With OFR2, we obtain for the point defect S_N (site 1 of 2) in ScHf5N6 (C2/m) (substituted fraction x = 1/18) (remark: doubtful: it includes the strain energy of another functional's geometry) an energy of substitution of 3.04 eV. With optB88-vdW, we obtain for the point defect Cd_Mg in Ba2MgBiO6 (Fm-3m) (substituted fraction x = 1/4) (remark: doubtful: it includes the strain energy of another functional's geometry) an energy of substitution of 4.17 eV. With r²SCAN, we obtain for Ga substituting for Sn in CuSn2 (Fm-3m) (1 in 16) (remark: doubtful: it includes the strain energy of another functional's geometry) an energy of substitution of -0.10 eV. With BEEF-vdW, we obtain for Mg substituting for Zn (site 3 of 3) in Sr2Pd4Zn5 (Fmmm) (1 in 15) (remark: doubtful: it includes the strain energy of another functional's geometry) an energy of substitution of 0.21 eV. Calculations on the point defect Ca_Sn (site 1 of 2) in FeSn2 (Fmmm) (substituted fraction x = 1/24) with r2SCAN+rVV10 (remark: doubtful: it includes the strain energy of another functional's geometry) yield an energy of substitution of -0.55 eV. With GGA-PBEsol, we obtain for the point defect Se_As (site 2 of 4) in In6NPAs4 (Pm) (substituted fraction x = 1/8) an energy of substitution of -0.47 eV. With PET-OMat-S (machine-learned potential), we obtain for the point defect Si_Al (site 6 of 6) in Al8As7Sb (Pmm2) (substituted fraction x = 1/16) an energy of substitution of 1.21 eV. Calculations on Li substituting for Ni in NiCuGa4 (Fmmm) (1 in 4) with GGA-PBEsol yield an energy of substitution of 0.84 eV. Calculations on the point defect Ge_Bi (next to 8 Bi and 4 Sr) in SrCaBi6 (P4/mmm) (substituted fraction x = 1/24) with HSE (remark: doubtful: it includes the strain energy of another functional's geometry) yield an energy of substitution of 0.54 eV. With GGA-PBEsol, we obtain for the point defect Pb_Au in SrAuP (P6_3/mmc) (substituted fraction x = 1/8) an energy of substitution of 2.16 eV. With MS0, we obtain for P substituting for O (site 1 of 6) in CoI2O6 (P21) (1 in 24) (remark: doubtful: it includes the strain energy of another functional's geometry) an energy of substitution of 4.60 eV. With SOGGA, we obtain for the point defect Cd_Mg (12-fold site) in Mg2ScCu (C2/m) (substituted fraction x = 1/16) (remark: doubtful: it includes the strain energy of another functional's geometry) an energy of substitution of -0.40 eV.